DFT results

DFT (r2SCAN) gives Mo6Ru3PtN2 in R32 a shear modulus μ of 111 GPa and an elastic modulus (E) of 299 GPa.
DFT (r2SCAN) gives a dilute Cu dopant in C5HfScW3 in Pmn21 a Cu solution enthalpy of 3.28 eV, an enthalpy of solution of Cu at saturation of 3.28 eV, a V(cell with one Cu solute) − V(pristine cell) of 8.3 Å^3 and a solution enthalpy difference (at saturation minus from the element) of 0.00 eV.
r2SCAN+rVV10 predicts that AgBa2Bi in Fm-3m has a calculated band gap Eg of 0.3 eV.
r2SCAN+rVV10 gives CsTa3Te3 in P21/m a shear modulus μ of 16 GPa and an elastic modulus (E) of 40 GPa.
DFT (r2SCAN) gives SmCuPb in P63mc an average volume per atom of 23 Å^3/atom.
DFT (r2SCAN) gives Au4Y3Zn2 in Amm2 a heat of formation of -0.8 eV per atom.
r2SCAN+D4 gives LiOH·H2O in Pm a shear modulus μ of 17 GPa and an elastic modulus (E) of 46 GPa.
DFT (r2SCAN) predicts that BaCs2O4Si(110) in C2/m has a surface energy of 0.5 J/m2.
DFT (r2SCAN) gives the (001) surface of SrNiIrGaGe in P4/nmm (remark: on the Sr side of (001), C next to Sr, H to Ir) a dissociative chemisorption energy of CH4 with fragments on neighbouring sites at the r²SCAN level of 0.21 eV.
hybrid DFT (HSE06) gives NaBeAlTe3 in Cc a calculated Eg^dir of 3.25 eV and a calculated SOC-corrected band gap of 2.86 eV.
r2SCAN+rVV10 predicts that NbS2Sn(100) in P21/c has a workfunction of 6.2 eV.
DFT (r2SCAN) predicts that MgNZr3 in Pm-3m has a density ρ of 5.62 g/cm³, an energy relative to the most stable decomposition products of 34 meV/atom, an energy of cohesion of 5.52 eV per atom and a density of states at the Fermi level of 0.46 per eV per atom.